Within HISS, S on O's site next to a vacancy of Ga in beta-Ga2O3 (space group C2/m) (on the Ga site with 4 O neighbours at a mean 1.84 Å and the O site with 3 Ga neighbours at a mean 1.87 Å, net spin 0 μB at charge +3 and 1 μB at charge +2) (remark: it has rearranged away from the named sites; the same atoms are lower as another defect; one charge is never the lowest (negative U); the host also self-traps holes; such barriers missed their lab check, and real ones can be far lower) is found to have a classical capture barrier from the configuration-coordinate curves (hole capture at charge +2) of 1.12 eV.
Within r2SCAN on r2SCAN+rVV10 geometries, a surface Si atom (bonded to 3 Si, and to O of the adsorbate; level with the adsorbate-free surface's top heavy atom) beside reacted HCOOH (turned into CH3O2 (with H from the slab, on Si)) on Si(110):H with a single H on every topmost Si atom (adsorption density 0.80 nm⁻²) (remark: other products may be lower) is found to have a Bader charge of Si (ground state) of 0.88 e and a Bader charge of Si (with the core hole, counting its charge) of -0.36 e.
Within r²SCAN, an O atom (bonded to 1 In and 2 Zn; to 1 In and 3 Zn without the defect; 3.52 Å from the defect) at an O vacancy (charge +2; the missing O was bonded to 1 In and 3 Zn; nearest metals Zn at 2.2 Å, In at 2.3 Å, Zn at 2.3 Å, Zn at 2.5 Å and Zn at 3.3 Å) in In-Zn-O in the amorphous phase (In:Zn at. ratio 1:5) (remark: not checked against measurements; a learned potential made the glass; without the cell's charged background, about 0.2 eV higher per unit of positive charge; with the core hole its sign may differ) is found to have an initial-state O 1s binding-energy shift (relative to its element's mean in the defect-free film) of -0.75 eV and an initial-state O 1s binding-energy shift (relative to the same atom without the defect) of -0.41 eV.
Within PBEsol ΔSCF on r2SCAN geometries, an N atom (bonded to 6 Ti at 2.09 to 2.13 Å; 3.5 Å from the defect's centre; 2.1 Å into the electrode from the electrode's outer plane against the amorphous HfO2) at interstitial H (3.2 Å into the electrode from the electrode's outer plane against the amorphous HfO2) in a stack of pair of (001) TiN electrodes separated by amorphous HfO<sub>2</sub> and amorphous SiO<sub>2</sub> (stack enriched in O by 1.7 atoms/nm²) (remark: atoms' shifts narrowly missed their lab check; one small model of the interface; the stack has a lower, rebuilt form) is found to have a core-level N 1s binding-energy shift (relative to the same atom without the defect) of -0.06 eV, an initial-state part of the N 1s shift (relative to the same atom without the defect) of -0.05 eV and a final-state (screening) part of the N 1s shift (relative to the same atom without the defect) of -0.01 eV.
interstitial-type O defect near the boundary of non-crystalline HfO<sub>2</sub> on non-crystalline SiO<sub>2</sub> (d = 4.0 Å from interface 1 into a-SiO<sub>2</sub>, bonding: 2 O (q = +2), 3 Hf (q = -2), E<sub>F</sub> = VBM of a-HfO<sub>2</sub>, reference: molecular O<sub>2</sub>) was studied in HISS (remark: one site in one model; its depth differs with its charge; not checked against measurements), where its formation energy (charge +2) equals -1.32 eV and its formation energy (charge +1) equals -0.20 eV.
An O atom (neighbours Zn at 1.87 Å (which has 4 O), Zn at 2.06 Å (4 O), In at 2.17 Å (6 O), Zn at 2.18 Å (4 O); 2.55 Å from the defect) at interstitial H (charge -1; as H on metal; nearest metals Zn at 1.6 Å, Zn at 1.7 Å, In at 2.8 Å, Zn at 2.8 Å and Zn at 3.3 Å) in amorphous In-Zn oxide (In:Zn = 1:2) was studied in r²SCAN (remark: not checked against measurements; a learned potential made the glass; usually not the lowest form at this charge; without the cell's charged background, about 0.2 eV higher per unit of positive charge; with the core hole its sign may differ), where its initial-state O 1s binding-energy shift (relative to its element's mean in the defect-free film) equals -0.29 eV and its initial-state O 1s binding-energy shift (relative to the same atom without the defect) equals -0.71 eV.
a near-interface H-decorated P_Si defect in the polar-face SiO<sub>2</sub>/4H-SiC stack (distance from interface 1 0.8 Å, within 4H-SiC, (0001) Si-face in contact with SiO<sub>2</sub>) was studied in r²SCAN (remark: one site in one model; its depth differs with its charge; not checked against measurements), where its binding energy (positive if bound) relative to a free H atom (charge 0 before and after) equals 2.88 eV and its binding energy (positive if bound) relative to a free H atom (Fermi level at the CBM of 4H-SiC) equals 2.35 eV.
Within r2SCAN+rVV10, the reaction WF5* → WF4* + F* (further dissociation; following WF6 → WF5* + F*; the grafted W is bonded to five Co of the surface) on Co(0001) surface, no adsorbates or surface termination groups (surface supercell of 0.84 nm²) is found to have a zero-point correction to the activation barrier of -0.02 eV and a zero-point correction to the reaction energy of -0.02 eV.
Within PBEsol ΔSCF on r2SCAN+rVV10 geometries, a Cl atom (in Cl2Nb; bonded to Nb, and to Mo of the surface; one of 2 alike) of reacted NbCl5 (split into Cl2Nb (on Mo) and 3 × Cl (on Mo)) on adsorbate-free Mo (110) facet (adsorption density 0.89 nm⁻²) (remark: its lab check passed, but had no case like this; other products may be lower) is found to have a core-level Cl 2p3/2 binding energy (from the Fermi level, calibrated to one measured line) of 199.05 eV.
An O atom (bonded to 1 In, 1 Ga and 1 Zn; 2.64 Å from the defect) at interstitial H (charge -1; as a hydroxyl; nearest metals Zn at 2.5 Å, In at 2.5 Å, Zn at 2.5 Å, In at 2.6 Å and Zn at 2.6 Å) in amorphous InGaZnO4 (cooled at 3 K/ps) was studied in r²SCAN (remark: not checked against measurements; a learned potential made the glass; it may ionize in a larger cell; metals trap two of the electrons, and in HSE06 such forms are almost never as stable as charge +1; includes a lasting rearrangement of the glass; without the cell's charged background, about 0.2 eV higher per unit of positive charge; with the core hole its sign may differ), where its initial-state O 1s binding-energy shift (relative to its element's mean in the defect-free film) equals -0.21 eV and its initial-state O 1s binding-energy shift (relative to the same atom without the defect) equals -0.40 eV.
Within PBE0-D3(BJ)/SMD//B3LYP-D4, the aqueous cleavage of the Si-Si bond of SiH(OSiH3)(SiH3)-SiH3 (a cluster model of silicon's native oxide) by HF2⁻ with NH4⁺ (3 additional explicit water molecules, 1 M preassociated etchant, associative pathway) (remark: this method missed its lab check; the change with temperature is unreliable; B3LYP-D4 and ωB97M-V disagree, so the saddle may be misplaced) is found to have a log10 of the Eyring rate per bond in s⁻¹ (80 °C, 1 mol/L of preassociated etchant) of -1.4.
Within HSE06-D3(BJ), the band of the bend of OH bonded to Si (mixed with the Si-O stretch of OH bonded to Si; motion of the slab's own bonds; the higher in wavenumber of 2 such; 4 modes per cell) on (101) surface of α-cristobalite SiO<sub>2</sub> with 4.9 Q³ silanols/nm² (simulation cell of 1.6 nm²) (remark: such values missed their lab check in r2SCAN+rVV10) is found to have a harmonic wavenumber (intensity-weighted mean) of 987 cm-1.
A Zn atom (neighbours O at 1.95, 2.00 and 2.07 Å; H at 1.65 Å; nearest metal In at 3.10 Å; 1.65 Å from the defect) at an O vacancy holding two H (charge 0; as two H on metals; the missing O was bonded to 2 In and 1 Zn; nearest metals Zn at 2.0 Å, In at 2.2 Å, In at 2.5 Å, Zn at 2.7 Å and In at 3.5 Å) in In-Zn-O in the amorphous phase (In:Zn at. ratio 5:1) was studied in LAK ΔSCF on r2SCAN geometries (remark: not checked against measurements; a learned potential made the glass; includes a lasting rearrangement of the glass), where its core-level Zn 2p binding-energy shift (relative to its element's mean in the defect-free film) equals 0.25 eV.
Within harmonic transition-state theory on RPBE//rev-vdW-DF2, the reaction SiH3N(CH3)2* → N(CH3)2* + SiH3* on Si-terminated CoSi2(111) precovered with 3.4 (EtCp) per nm² (A = 1.49 nm²) (remark: the layer has a lower arrangement that the search missed; may be too fast, as any rise to the separated fragments isn't counted; the reactant is unbound in this method, so this means little) is found to have a log10 of the forward rate constant in s⁻¹ (200 °C) of -19.3, a log10 of the forward rate constant in s⁻¹ (300 °C) of -14.3 and a log10 of the forward rate constant in s⁻¹ (400 °C) of -10.7.
Within RPBE, Co on Ni's site next to a vacancy of Ni in Ni (space group Fm-3m) (in the lowest form on its migration path) (remark: a rival form or path lies close; this method missed its lab check) is found to have an isotropic principal value of the elastic dipole (positive if it expands the crystal) of -4.4 eV.
SiH<sub>4</sub>(ads) → SiH<sub>3</sub>(ads) + H(ads) on acetylacetonate-covered Ir(211) (1.6 ligands/nm²) (1.82 nm² cell, acac: acetylacetonate) was studied in harmonic transition-state theory on rev-vdW-DF2 (remark: this method missed its lab check on clean surfaces' barriers; the layer has a lower arrangement that the search missed; counts from the reactant's rearranged layer; the search may have missed a lower arrangement of the layer; the saddle is mainly another motion than the bond's breaking; further bonds break past the saddle), where its log10 of the reaction probability per collision from the gas (300 °C, if the layer doesn't block it) equals -4.9.
a Ga dangling bond (backed by three N) near the interface of HfO2 on GaN(0001) (0.7 Å into the GaN from interface 1, the Ga face, (0001), of GaN against HfO2, total charge 0, reaction: Ga-H + H′2 → Ga-H′ + HH′) was studied in r2SCAN+rVV10 + transition-state theory with a kT/h prefactor (remark: one path at one site in one model; not checked against measurements), where its log10 of the zero-point-corrected forward rate per second (at 125 °C) equals -5.7, its log10 of the zero-point-corrected forward rate per second (at 400 °C) equals 2.1, its log10 of the zero-point-corrected reverse rate per second (at 125 °C) equals -5.7 and its log10 of the zero-point-corrected reverse rate per second (at 400 °C) equals 2.1.
Within B3LYP-D4/C-PCM, the first transition state for acid hydrolysis with H<sub>3</sub>O⁺ of the SiO<sub>2</sub> cluster model SiF<sub>3</sub>-OSiH<sub>3</sub> at its Si-O bond, in water (1 further explicit water, etchant at 1 mol/L, associative path; at this point: Si-O forms) is found to have a Si-O distance (bond to the leaving group) of 1.634 Å, a magnitude of the imaginary frequency of 200 cm-1, a Si-O distance (forming bond) of 2.227 Å and an angle between the forming bond and the bond to the leaving group of 83 degrees.
the reaction CNH2* → NH2* + C* on Sc/Si-terminated ScSi(010) (axes c < a < b) was studied in harmonic transition-state theory on rev-vdW-DF2 (remark: this method missed its lab check on barriers), where its log10 of the forward rate constant in s⁻¹ (200 °C) equals 5.1, its log10 of the forward rate constant in s⁻¹ (300 °C) equals 6.6, its log10 of the forward rate constant in s⁻¹ (400 °C) equals 7.7 and its log10 of the backward rate constant in s⁻¹ (300 °C, per site at unit coverages) equals -1.7.
Within r2SCAN on HSE06 geometries, the Mg–Zn complex (Mg<sub>Al</sub>–Zn<sub>Al</sub>) in α-Al<sub>2</sub>O<sub>3</sub> (space group R-3c, rhombohedral) (charge 0, spin 1, about C1 symmetry, nucleus: O with 3 Al at 1.87 to 2.00 Å and 1 Zn at 2.05 Å, 2.63 Å from the atom with the most spin) (remark: in a test radical the isotropic part was over 25% off the all-electron value) is found to have an isotropic ¹⁷O hyperfine coupling a of -14.3 MHz and an axial ¹⁷O hyperfine coupling b (A∥ = a + 2b) of -14.1 MHz.
The Al–H complex (Al<sub>Si</sub>–H<sub>i</sub>) in sinoite (Si<sub>2</sub>N<sub>2</sub>O) (charge-state-specific ground-state geometry) was studied in HSEsol (remark: the supercell may bias an open shell's anisotropy; not checked against measurements), where its slope of the formation energy with tensile biaxial strain in the (001) plane (charge +1, Fermi level at the valence band top) equals -16 meV/% and its slope of the formation energy with tensile strain under uniaxial stress along [100] (charge +1, Fermi level at the valence band top) equals -7 meV/%.
WOF<sub>4</sub>(a) + Si(CH<sub>3</sub>)<sub>3</sub>(a) → WOF<sub>3</sub>(a) + SiF(CH<sub>3</sub>)<sub>3</sub>(a) on a W(110) surface was studied in optB88-vdW//rev-vdW-DF2 (remark: the same calculation in rev-vdW-DF2 missed its lab check; the path may rise further; a lower minimum lies just before the saddle; only an estimate, as no saddle converged; further bonds break past the saddle), where its activation barrier from the separately adsorbed reactants equals 1.12 eV.
An O atom (bonded to 3 Ga at 1.84 to 1.93 Å) in Ga-Zn-O in the amorphous phase (Ga:Zn at. ratio 2:1) (quenched sample no. 8, free of defects) was studied in r²SCAN (remark: such values missed their lab check; a learned potential made the glass), where its quadrupole coupling C_Q of ¹⁷O equals 5.12 MHz and its field-gradient asymmetry η equals 0.60.
the 180° domain wall on (010) in polar orthorhombic (Pca21) HfO<sub>2</sub> (tetragonal pattern unchanged across the wall, polar layers staggered by half a cell, nonpolar axes a and b strained by +1.5% and 0%, respectively) was studied in r2SCAN+rVV10 (remark: not checked against measurements), where its theoretical band gap (of a single domain, on the supercell's k-mesh) equals 4.98 eV, its theoretical band gap (with the walls, on the supercell's k-mesh) equals 4.94 eV, its valence band edge relative to a single domain's equals 0.05 eV and its conduction band edge relative to a single domain's equals 0.01 eV.